Calculated properties

[HSE06 on r²SCAN geometries] amorphous form of InGaZnO4, Ga atom (bonded to 5 O; 3.27 Å from the defect) at an O vacancy holding two H (charge 0; as two H on metals; the missing O was bonded to 3 In and 1 Zn; nearest metals In at 2.1 Å, In at 2.3 Å, Zn at 2.3 Å, In at 2.4 Å and Zn at 2.9 Å) (remark: such values missed their lab check; a learned potential made the glass; includes a lasting rearrangement of the glass): C_Q(⁷¹Ga) = -21.9 MHz